formula, space group, system, method, remark, valence band maximum below the vacuum level [eV]
(010)-oriented InGa3N2As2 surface, Cm, 5.4 Å film, LDA, -, 5.1
ScOCl, Pmmn, "sheet, 1 layer", HISS, -, 9.9
Pb4SnSSe4, I4/m, "(100) surface, 9.5 Å film", PBEsol, -, 4.5
(010)-oriented BiInSe3 surface, Pnma, 8.2 Å film, BLYP, -, 5.4
(001)-oriented GeSiO4 surface, P-421m, 5.6 Å film, r2SCAN+D3(BJ), -, 8.4
(11-20)-oriented calcium zinc oxysulfide surface, P63mc, 5.6 Å film, HSE06, -, 5.9
(100)-oriented In5P3As2 surface, C2, 18.8 Å film, r2SCAN, -, 4.6
(11-20)-oriented Al2B3P4As surface, R3m, 6.9 Å film, LDA, -, 5.6
(001)-oriented clinopyroxene CaZnGe2O6 surface, -, 10.5 Å film, PBEsol, -, 6.4
(110)-oriented ScInZnSe3 surface, Cmcm, 3.7 Å film, vdW-DF, -, 4.9
(11-20)-oriented CaAg2S2 surface, P-3m1, 8.3 Å film, LDA+SOC, -, 4.8
(11-20)-oriented KUF6 surface, R-3, 7.7 Å film, HSE06, -, 8.8
Cd2Hg2STe3, Cm, "(010) surface, 9.0 Å film", HSE06, -, 5.7
AsP, P21/m, "sheet, 4 layers", MS1, -, 5.0
InGa3AsSb3, R3m, "(11-20) surface, 8.6 Å film", HISS, doubtful: this k-mesh is coarse for a metal, 5.2
Pb5Se2Te3, I4/mmm, "(100) surface, 4.5 Å film", mBEEF, -, 5.0
Ge2Sb2Se5, P-3m1, "sheet, 2 layers", HSE06@PBE, -, 5.1
(10-10)-oriented Zn3S2Te surface, P63mc, 3.4 Å film, optPBE-vdW, -, 5.0
scandium iodide, -, "point defect Y_Sc in a sheet, 1 in 8", r2SCAN+D3(BJ)-ATM, -, 6.6
Sb6STe8, -, sheet, HSEsol, doubtful, 5.6
(11-20)-oriented AlSiCN surface, P3m1, 10.8 Å film, HSEsol, -, 5.8
gadolinium vanadate, -, "(100)-oriented film, about 7 Å thick, with S for the outermost O", HISS, -, 7.3
KCuCl2, -, "(11-20)-oriented film, about 10 Å thick (on the ordered crystal's own axes), with Na for the outermost K", vdW-DF2, -, 6.1
Mo4S5Se2Te, Pm, "2D sheet, 1 layer", HSE06+D3, doubtful, 5.7